HSEsol predicts that the (10-11) surface of MgAg3Ga3 (R-3m) (12.6 Å film) has a work function Φ of 4.41 eV. PBEsol gives the (100) surface plane of InCaN (P4/nmm, tetragonal) (10.9 Å thin film) a work function Φ of 3.12 eV. PBEsol predicts that the (100) surface of Ni4Zn3Ge (I4/mmm) (3.8 Å film) has a work function Φ of 4.58 eV. LDA predicts that the (11$\bar{2}$0) surface plane of hcp gold (8.6 Å thin film) (remark: doubtful: the k-mesh, or the interpolation on it, may be too coarse) has a work function Φ of 5.31 eV. As measured, Au (Fm-3m) has a work function of 5.3 eV (approximate). r²SCAN gives the (001) surface plane of Pt$_{12}$W (Im$\bar{3}$, cubic) (11.1 Å thin film) a work function Φ of 5.46 eV. PBEsol gives the (10$\bar{1}$0) surface plane of Ga$_2$Cu$_3$Pd$_4$ (P$\bar{3}$m1, trigonal) (14.5 Å thin film) a work function Φ of 4.66 eV. HSE06 predicts that the (10$\bar{1}$0) surface plane of AlIn$_2$N$_3$ (P$\bar{3}$m1, trigonal) (10.9 Å thin film) (remark: doubtful) has a work function Φ of 5.03 eV. PBEsol gives the (11$\bar{2}$0) surface plane of Y$_2$AsSb (P6$_3$/mmc, hexagonal) (6.2 Å thin film) a work function Φ of 3.90 eV. PBEsol gives a (11$\bar{2}$0)-oriented slab of ReCsCl$_6$ (~14 Å thick, indexed on the ordered crystal's axes) a work function Φ of 5.98 eV. SOGGA predicts that a (10$\bar{1}$1)-oriented slab of In$_4$AuNi$_2$ (~7 Å thick, indexed on the ordered crystal's axes, outermost In replaced by Bi) has a work function Φ of 4.12 eV. r2SCAN+rVV10 gives the (010) surface plane of Al$_3$NiY (Pnma, orthorhombic) (8.0 Å thin film) a work function Φ of 4.15 eV. HISS predicts that the (100) surface plane of GaZrSe (P4/nmm, tetragonal) (9.1 Å thin film) has a work function Φ of 4.21 eV.